Simulation summary

O on C's site with added H near the interface of nitrided SiO2 on the polar faces of 4H-SiC (0.9 Å deep on the 4H-SiC side of interface 1, nitrided SiO2/Si-face 4H-SiC(0001)) was studied in HSE06 (remark: one site in one model; this method missed its lab check), where its one third of the trace of the 29Si hyperfine tensor A, atom with the most spin, charge state 0 equals -307.7 MHz.
Within transition-state theory on r²SCAN+rVV10, the reaction O-H* + Al(iBu)3 → O-Al(iBu)2* + isobutane (first ligand exchange) on hydroxylated α-Al2O3(0001), with 15.3 bridging OH per nm² (1.37 nm² cell) (remark: this method missed its lab check on barriers) is found to have a base-10 log of the elementary-step rate constant, in s⁻¹, from the adsorbed initial state at 100 °C of 3.3, a base-10 log of the elementary-step rate constant, in s⁻¹, from the adsorbed initial state at 200 °C of 5.3, a base-10 log of the elementary-step rate constant, in s⁻¹, from the adsorbed initial state at 300 °C of 6.7 and a base-10 log of the elementary-step rate constant, in s⁻¹, from the adsorbed initial state at 400 °C of 7.6.
Within rev-vdW-DF2, the band of the skeletal bend at CH bonded to two C and Ru (mixed with the bend of CH bonded to two C and Ru; the 2nd highest in wavenumber of 4 such; one mode per cell) at the reacting site after the step RuCp2 → C10H9Ru* + H* (RuCp2 dissociates at a C-H bond of a ring) on pristine Ru(0001) (cell area 1.0 nm²) (remark: not checked against measurements; the product may have lower forms) is found to have an absolute IR intensity A per cell (E-field perpendicular to the surface) of 0.0 km/mol.
Hf on La's site next to interstitial O in hexagonal La2O3 (P-3m1) (charge +2, spin 1/2, about C1 symmetry, nucleus: O with 1 O at 2.43 Å and 5 La at 2.65 to 2.77 Å, with the most spin) was studied in DD-PBE0 on HSE06 geometries, where its ¹⁷O Fermi contact term equals -57.0 MHz, its axial component of the ¹⁷O hyperfine tensor, (A∥ − A_iso)/2 equals -106 MHz, its ¹⁷O CQ equals -12.2 MHz and its site spin magnetisation (Voronoi-cell integration) equals 0.708 electrons.